With rev-vdW-DF2, we obtain for Ti(N(CH3)2)4* on Al-terminated Al3Ti(110) a shortest bond from adsorbate Ti to surface Al of 3.15 Å, a shortest bond from adsorbate Ti to surface Ti of 3.29 Å, a shortest bond from adsorbate N to surface Al of 1.95 Å, a longest Ti-N bond length within the adsorbate of 2.38 Å and a longest C-N bond length within the adsorbate of 1.48 Å.